GGA-PBEsol gives the (010) surface of In4AlP3Sb2 in R3m (6.4 Å film) an average nearest-neighbor distance of 2.537 Å, a separation of the film's two opposite outermost atomic planes of 5.262 Å and a min. internuclear distance of 2.316 Å.

GGA-PBEsol predicts that the (100) face of AgCuS in Cmcm (5.8 Å film) has an average nearest-neighbor distance of 2.254 Å, a separation of the film's two opposite outermost atomic planes of 4.469 Å and a min. internuclear distance of 2.140 Å.

r2SCAN meta-GGA predicts that the (001) face of TiCu2 in Cmcm (10.9 Å film) has an average nearest-neighbor distance of 2.551 Å, a separation of the film's two opposite outermost atomic planes of 8.874 Å and a min. internuclear distance of 2.532 Å.

GGA-PBEsol gives the (100) face of ordered InP0.6As0.4 in I-4m2 (8.4 Å film) an average nearest-neighbor distance of 2.546 Å, a separation of the film's two opposite outermost atomic planes of 6.944 Å and a min. internuclear distance of 2.514 Å.

GGA-PBE predicts that the (11-20) face of CdZn2O3 in P3m1 (6.7 Å film) has an average nearest-neighbor distance of 1.965 Å, a separation of the film's two opposite outermost atomic planes of 5.559 Å and a min. internuclear distance of 1.877 Å.

GGA-PBEsol gives the (100) surface of Al3As2Sb in Imm2 (10.3 Å film) an average nearest-neighbor distance of 2.481 Å, a separation of the film's two opposite outermost atomic planes of 9.056 Å and a min. internuclear distance of 2.425 Å.

GGA-PBE gives a (110) film of MgPd (about 9 Å thick, with Ca for the outermost Mg) an average nearest-neighbor distance of 2.752 Å, a thickness between the outermost atoms of 7.883 Å and a distance from a substituted site to the nearest host atom in the film of 2.855 Å.

r2SCAN meta-GGA gives the (110) face of half-Heusler LiMgAs (6.6 Å film) an average nearest-neighbor distance of 2.605 Å, a separation of the film's two opposite outermost atomic planes of 4.495 Å and a min. internuclear distance of 2.561 Å.